According to r²SCAN, Sn$_3$Sr$_2$O$_8$ (C2/m, No. 12) (at a temperature of 600 K) has a 50% thermal conductivity accumulation frequency of 59 cm^-1 and a 90% thermal conductivity accumulation frequency of 145 cm^-1.